Hg2ZnSeTe2 (Imm2, orthorhombic), at 1.5 GPa; GGA-PBEsol; atomic volume: 29.3 Å3/atom
SnPbGe2Si8 (P1, triclinic), +2.4% biaxial strain in the (010) plane; PET-OMat-S (machine-learned potential); lowest optical-branch frequency at the BZ center (negative for an imaginary mode): 57.68 1/cm